Simulation summary

[LDA] orthorhombic Nb2W2Mo (Fmm2, no. 42), (010) surface plane, d_slab = 9.0 Å (remark: doubtful: it includes the strain energy of another functional's geometry): surface energy γ = 3.3 J m-2
[GGA-PBEsol] cubic BaPdGe (P213, no. 198), (001) surface plane, d_slab = 10.1 Å: surface energy γ = 1.0 J m-2